First-principles data

1. Si$_{0.5}$Ge$_{0.5}$(100)-(2×1), with one Cl on each dimer atom, after replacing 6.5 Cl per nm² by F, removal of one surface atom as GeF4(g), lateral cell area of 1.23 nm²: RPBE//r²SCAN+rVV10 (remark: not checked against measurements; a rebuilt layer, which a real surface needn't reach; an upper bound; one random arrangement of the alloy) E$_{removal}$ (easiest site found, any ligands from the surface) 5.18 eV
2. Si(111) bearing one H per top Si atom, following adsorption of 5.2 HF per nm², removal of one surface atom as SiF2(g), lateral cell area of 1.15 nm²: RPBE//r²SCAN+rVV10 (remark: not checked against measurements; a rebuilt layer, which a real surface needn't reach; an upper bound) E$_{removal}$ (easiest site found, any ligands from the surface) 0.69 eV
3. F-covered Cu(110) at a coverage of 2.8 F atoms/nm², starting from the clean surface, removal of one surface atom as CuF2(g), lateral cell area of 0.72 nm²: r²SCAN+rVV10 (remark: not checked against measurements; an upper bound) E$_{removal}$ (easiest site found, any ligands from the surface) 4.69 eV